crystal	space group	case	theory	result
Hg5ZnS6	P3m1	Cd substituting for Hg (site 2 of 5), 1 in 20	r²SCAN	unit cell dimension a 4.114 Å; lattice constant c 20.36 Å; average distance from the dopant site to its 4 nearest neighbors 2.533 Å; relative change in volume per atom -0.116 %
ordered K₁.₅Na₀.₅ZnSn	#6	point defect Sr(K) (site 3 of 3), 1 in 12	r²SCAN	unit cell dimension a 6.523 Å; lattice parameter b 5.989 Å; lattice constant c 6.887 Å; average distance from the dopant site to its 14 nearest neighbors 3.788 Å; relative change in volume per atom -1.827 %